Computed values

a free-standing (-101) film of 3 cation layers cut from monoclinic (P21/c) HfO2, bare by r2SCAN+rVV10 (remark: not checked against measurements; the film left that phase as it relaxed, and what it became depends on the search; the k-mesh can miss a band edge) → ionisation energy (mean of both faces) 7.23 eV, electron affinity (mean of both faces) 2.68 eV, calculated band gap (counting any surface states) 4.55 eV
surface step CH3C(CH)CC(CH)CH3* + O* → CH3C(C)CC(CH)CH3* + OH* on the (10-11) face of ruthenium by harmonic transition-state theory on r2SCAN+rVV10//rev-vdW-DF2 (remark: the same calculation in rev-vdW-DF2 missed its lab check on barriers; close to its periodic image, so may depend on the cell's size) → log10 of the forward rate constant in s⁻¹ (200 °C, per site at unit coverages) -0.4, log10 of the forward rate constant in s⁻¹ (300 °C, per site at unit coverages) 2.0, log10 of the forward rate constant in s⁻¹ (400 °C, per site at unit coverages) 3.7, log10 of the backward rate constant in s⁻¹ (300 °C, per site at unit coverages) 3.7
heavily zirconium-doped β-Ga2O3 (C2/m) with dopants occupying 8.33% of the gallium sites (3.2×10²¹ atoms/cm³), charge-neutral periodic doping, site bonded to 6 oxygen atoms, cell fixed to the undoped r2SCAN lattice, no spin-orbit interaction by r²SCAN (remark: not checked against measurements) → mean energy of the second-lowest Zr d level in the conduction band (above the valence band edge) 5.46 eV, bottom of the second-lowest Zr d level in the conduction band (above the valence band edge) 5.11 eV, top of the second-lowest Zr d level in the conduction band (above the valence band edge) 5.84 eV, filling of the second-lowest Zr d level in the conduction band 0.0 %, share on Zr of the second-lowest Zr d level in the conduction band 68 %
non-crystalline SiO2 with 4.1 surface OH groups per square nanometer, reaction O-H* + acetone → O-(acetone·H)*, 1.45 nm² supercell, gas pressure 10 Pa by transition-state theory on ωB97M-V//r2SCAN+rVV10 (remark: r2SCAN+rVV10 missed its lab check on sticking probabilities; one patch of a glass that a learned potential made; the slab has a lower form) → Arrhenius activation energy of the reaction from the adsorbed state (250 °C) 1.49 eV, log10 of the rate constant of the reaction from the adsorbed state in s⁻¹ (250 °C) -2.6, log10 of the reverse rate constant in s⁻¹ (250 °C) 4.2, log10 of the forward rate per site in s⁻¹, ignoring the reverse reaction (250 °C) -5.7
reaction Ru(C2H5)Cp(CO)2(g) → Ru(s) + 11/2 C(s) + CO2(g) + 5/2 CH4(g) by r2SCAN+rVV10//rev-vdW-DF2 (remark: this method missed its lab check, putting depositions too far uphill) → electronic reaction energy -3.84 eV, reaction free energy with each gas at 1 bar (200 °C) -5.20 eV, reaction free energy with each gas at 1 bar (300 °C) -5.46 eV, reaction free energy with each gas at 1 bar (400 °C) -5.70 eV
dimerized Ge(100)-(2×1) slab with one Ge–OH and one Ge–H bond per dimer (all Ge–OH on the same side of the row), band of the O-H stretch of hydrogen-bonded OH bonded to Ge (one mode per cell) at the reacting site after the step O-H* + Hf(NEtMe)4 → O-Hf(NEtMe)3* + HNEtMe, simulation cell of 1.3 nm² by rev-vdW-DF2 (remark: not checked against measurements; the product may have lower forms) → infrared intensity (per cell, field normal to the surface) 300 km/mol
amorphous In-Ga-Zn oxide (In:Ga:Zn = 3:1:1), In atom (neighbours O at 2.04, 2.07, 2.12 and 2.14 Å; nearest metal In at 3.26 Å; 2.08 Å from the defect) with the most spin in its sphere at an O vacancy (charge +1; the missing O was bonded to 3 In; nearest metals In at 2.1 Å, In at 2.1 Å, In at 2.1 Å, Ga at 3.5 Å and In at 3.8 Å) by r²SCAN (remark: a learned potential made the glass; this form is never the stable one in HSE06) → net s spin on the atom (in its PAW sphere) 0.039 electrons, net p spin on the atom (in its PAW sphere) 0.035 electrons, net d spin on the atom (in its PAW sphere) 0.013 electrons
the reaction CH3C(CH3)NC(CH3)N* → CH3C(CH2)NC(CH3)N* + H* on Al/Ni-terminated NiAl(110) by harmonic transition-state theory on RPBE//rev-vdW-DF2 → log10 of the forward rate constant in s⁻¹ (200 °C) 5.6, log10 of the forward rate constant in s⁻¹ (300 °C) 6.9, log10 of the forward rate constant in s⁻¹ (400 °C) 7.8, log10 of the backward rate constant in s⁻¹ (300 °C, per site at unit coverages) 5.3
the reaction Al(acac)* → Al* + acac* on Al-terminated θ-CuAl2(001) precovered with 10.9 O per nm², 1.46 nm² cell, acac: acetylacetonate by optB88-vdW//rev-vdW-DF2 (remark: the same calculation in rev-vdW-DF2 missed its lab check on clean surfaces' barriers; the layer has a lower arrangement that the search missed; the saddle has no imaginary mode on a rigid slab; the surface itself rearranges; counts from the reactant's rearranged layer; the top may be too high, as its layer is in a higher form than the reactant's; may include a further rebuilding of the surface; the barrier may be too low, as DFT didn't follow the whole path) → energy of the transition state less that on the clean surface, both relative to the gas 0.94 eV
amorphous InGaZnO4 (cooled at 3 K/ps), O atom (bonded to 3 Ga; 3.92 Å from the defect) at an O vacancy holding two H (charge 0; as two H on metals; the missing O was bonded to 2 In, 1 Ga and 1 Zn; nearest metals Ga at 1.7 Å, Zn at 2.0 Å, In at 2.2 Å, In at 2.6 Å and Zn at 3.3 Å) by LAK on r2SCAN geometries (remark: such values missed their lab check; a learned potential made the glass) → quadrupole coupling C_Q of ¹⁷O 4.15 MHz
amorphous InGaZnO_x (In/Ga/Zn molar ratio 1/3/2), O atom (bonded to 2 Ga and 1 Zn at 1.82 to 1.95 Å), undefected host, quenched structure no. 5 by LAK on r2SCAN geometries (remark: such values missed their lab check; a learned potential made the glass) → quadrupole coupling C_Q of ¹⁷O 4.38 MHz
a free-standing (001) film of 2 cation layers cut from θ (C2/m) Al2O3, indexed on a 11.8 × 2.9 × 5.6 Å cell, bare by LDA on r2SCAN+rVV10 geometries (remark: not checked against measurements; the film left that phase as it relaxed, and what it became depends on the search) → excess energy per surface area (mean of both faces, relative to the crystal) 1.359 J/m², energy relative to the bulk α (corundum, R-3c) phase 852.5 meV per cation, magnitude of the difference between its faces' vacuum levels 0.00 eV
dissociation of adsorbed SiCl2F2 into adsorbed SiCl2F and adsorbed F on the Si-terminated (021) surface of C49-TiSi2 (indexed with a < c < b) by optB88-vdW//rev-vdW-DF2 (remark: not checked against measurements) → reaction energy (each species adsorbed separately) -0.50 eV
post-reaction complex of the gas-phase protolysis HfF4 + HI → HfF3I + HF, singlet state by ωB97X-D3(BJ) → entropy at 298 K and 1 bar relative to the separated reactants -115.7 J/(mol K), total Hirshfeld charge on the first reactant's atoms -0.06 e
gas-phase dissociative ionization e⁻ + dmap → (CH3)2NCH2C(O)CH3 + H⁺ + 2 e⁻, parent molecule: 1-dimethylamino-2-propoxyl radical by ωB97M-V//ωB97X-D3(BJ) (remark: not checked against measurements) → thermochemical threshold energy at 0 K 14.06 eV
the reaction MoF5* + Si* → MoF4* + SiF* on Si-terminated Mo3Si(110) by r2SCAN+rVV10//rev-vdW-DF2 (remark: the same calculation in rev-vdW-DF2 missed its lab check; the path may rise further; only an estimate, as no saddle converged) → activation barrier from the separately adsorbed reactants 1.01 eV